Calculated properties

Co3NiSi8 [Cmmm, No. 65], Au_{Co} defect (site 2 of 2), 1/6 substitution | AM05 (remark: doubtful: it includes the strain energy of another functional's geometry) | ΔE_sub: 2.42 eV
vacancy-ordered double perovskite Cs2SnCl6 [Fm-3m], (110) surface, 11.0 Å film | PET-MAD-S 1.6 (machine-learned potential) | surface energy γ: 0.12 J m⁻²
monoclinic InSe [C2/m, No. 12] | r2SCAN+D3(BJ) | atomic volume: 26.8 Å³/atom
(010)-oriented FeCoNi surface [Imm2, No. 44], 3.5 Å thick film | MEAM (force field) | surface energy γ: 2.14 J m⁻²
Mg2Sn2As3 [R3m, No. 160] | r2SCAN | mean density of states in a window of roughly ±0.2 eV centred on E_F: 0.254 states/eV per atom
(10-10)-oriented TaGeC2 surface [P63mc, No. 186], 8.4 Å thick film | LDA | mean density of states in a window of roughly ±0.2 eV centred on E_F: 0.322 states/eV per atom
TlTiPSe5 [C2/m, No. 12] | PBE | average distance d_avg from P to the 4 nearest atoms: 2.229 Å
Sr2SeS [P4/mmm] | PBEsol | ρ: 4.200 g/cc | mean nearest-neighbour distance: 3.047 Å | average distance d_avg from Se to the 6 nearest atoms: 3.047 Å | average distance d_avg from S to the 6 nearest atoms: 3.047 Å
ScSbSe2Te [R3m, No. 160], sheet, number of layers: 2 | HSE06 (remark: doubtful: the step to a band edge, which was taken from another method's bands, may not hold here) | E_vac − E_F: 6.33 eV
Si5GeN8 [Pm, No. 6], Vac_{Si}⁰ defect (site 1 of 5), 28 atoms per supercell, pure elements as reference | PBE (remark: doubtful: it includes the strain energy of another functional's geometry) | formation enthalpy: 11.27 eV
(010)-oriented Si6C3SnGe2 surface [Cm, No. 8], 5.4 Å thick film | r2SCAN+SOC (remark: doubtful: it includes the strain energy of another functional's geometry) | surface energy γ: 1.49 J m⁻²
Pt2S2SeTe [Pm, No. 6], Sb_{Te} defect, 1/8 substitution | PBE+D3(BJ) (remark: doubtful: the average over energy may be far from the value at the Fermi level itself, and can even change the other way) | mean density of states in a window of roughly ±0.4 eV centred on E_F: 0.241 states/eV per atom
(11-20)-oriented MgZn2Te3 surface [P3m1, No. 156], 8.7 Å thick film | PBE+D3(BJ) (remark: doubtful: it includes the strain energy of another functional's geometry) | surface energy γ: 0.44 J m⁻²
In4SnGeSi2O14 [Cm, No. 8] | PBEsol | ΔH_mix relative to In2GeSiO7 (Cm) and In2SnSiO7 (Cm): 7.793 meV atom⁻¹
GeTe [P63/mmc, No. 194] | PBEsol (remark: doubtful) | mean density of states in a window of roughly ±0.2 eV centred on E_F: 0.128 states/eV per atom
CaI2 [Pnnm, No. 58] | r2SCAN | unit cell dimension a: 7.141 Å | unit-cell edge length b: 7.595 Å | unit-cell parameter c: 4.621 Å